Calculated properties

We ran LDA on ScGaAl2O6 (space group P-3m1, #164) and found that its calculated largest spacing between adjacent energy levels near the Fermi level is 3.433 eV and its calculated electronic gap between occupied and empty levels is 3.433 eV.

When a (100) slab of MnNi2Zn (space group I4/mmm, #139) (5.6 Å thick film) is calculated with HSE12s (remark: doubtful: the cells may be in different spin or electronic states, so their differences needn't come from the stated change), the average DOS within approximately ±0.2 eV of the Fermi level is 0.282 states/eV per atom and the spin polarization P close to the Fermi level is -5.99 %.

When a (110) slab of VNi2Al (space group P4/mmm, #123) (5.6 Å thick film) is calculated with r2SCAN (remark: doubtful: it includes the strain energy of another functional's geometry), the E_surf is 2.18 J/m².

When a substitutional indium impurity at the tin site (InSn) in PdAgSn4 (space group P4/mmm, #123) (1 of 16 replaced) is calculated with PET-OMAD-S (machine-learned potential), the substitutional energy is -0.03 eV.

When the (100) surface of Ti5PtZn2 (space group I4/mmm) (9.5 Å film) is calculated with MACE-MPA-0 (machine-learned potential), the E_surf is 1.61 J/m².

We ran r2SCAN on a (110) slab of TiV2Cr (space group P4/mmm, #123) (8.3 Å thick film) and found that its E_surf is 2.33 J/m².

When a substitutional antimony impurity at the iron site (SbFe) in Fe2Al3Si (space group Fd-3m, #227) (1 of 8 replaced) is calculated with WC (remark: doubtful: the average over energy may be far from the value at the Fermi level itself, and can even change the other way), the average DOS within approximately ±0.4 eV of the Fermi level is 0.473 states/eV per atom.

We ran r2SCAN-L on a neutral lutetium monovacancy (VLu) in lutetium pyrogermanate (space group C2/m, #12) (33-atom host supercell) and found that its total spin moment per cell is 3 Bohr magnetons and its max. atomic spin moment m_s is 0.460 Bohr magnetons.

When a substitutional lithium impurity at the palladium site (LiPd) (next to 3 La and 6 Zn) in La3Pd4Zn4 (space group C2/m, #12) (1 of 12 replaced) is calculated with r2SCAN, the lattice constant a is 8.520 Å, the b is 14.47 Å, the c-axis length is 4.220 Å, the mean dopant–neighbour distance over the 9 closest atoms is 2.858 Å and the ΔV/V (per-atom volumes) is 0.331 %.

When HfZn3AlGa2 (space group C2/m, #12) is calculated with r2SCAN+SOC, the formation energy per atom is -0.18 eV/atom.

We ran PET-OMat-S (machine-learned potential) on a neutral H interstitial in MgCdZnS3 (space group Cm) (36-atom cell, from the pure elements) and found that its defect formation enthalpy ΔH_f is 1.28 eV.

We ran HLE17 on a (010) slab of MgBe2S3 (space group Cc, #9) (5.5 Å thick film) and found that its VBM depth below vacuum is 7.18 eV.

When a (010) slab of Sc4GaN5 (space group Immm, #71) (8.9 Å thick film) is calculated with SCAN+rVV10, the electron affinity is 3.07 eV.

We ran PBEsol on CoCuSn2 (space group P-6m2, #187) and found that its V/N is 17.3 Å³/atom.

When a substitutional platinum impurity at the lithium site (PtLi) in Li2Ba2ZrS5 (space group C2/m, #12) (1 of 6 replaced) is calculated with r2SCAN, the total spin moment per cell is 1 Bohr magnetons and the max. atomic spin moment m_s is 0.400 Bohr magnetons.

We ran r2SCAN on Ti2TaCrN3 (space group C2/m) and found that its V/N is 10.7 Å³/atom.